DFT results

At the a calculation of the electrons' pair interaction (RPA screening on LDA's bands) level, rhombohedral Pd3BH (R3c) shows a screened Coulomb repulsion μ of 0.16.